Computed values

## Mo (110), bare, reaction MoO2Cl2 → MoO2Cl* + Cl* at a full inhibitor layer of N,N-dimethylaniline (bound by PhNMe2 → C8H10N* + ½ H2; 2.0 per nm²), less one molecule per cell,, 1.54 nm² supercell
optB88-vdW//r²SCAN+rVV10 results
remark: not checked against measurements; a lower path may exist; its electronic state is in doubt; the top may be a constrained point on the way into the layer
TS energy relative to separated reactants: -0.93 eV

## amorphous indium-zinc oxide (1:2 In:Zn), O atom (bonded to 3 In and 1 Zn; 2.97 Å from the defect) at an O vacancy holding one H (charge +1; as H on metal; the missing O was bonded to 4 In; nearest metals In at 1.9 Å, In at 2.2 Å, In at 2.5 Å, Zn at 2.9 Å and In at 2.9 Å)
LAK on r²SCAN geometries results
remark: such values missed their lab check; a learned potential made the glass
electric quadrupole coupling constant C_Q of the O-17 nucleus: 2.45 MHz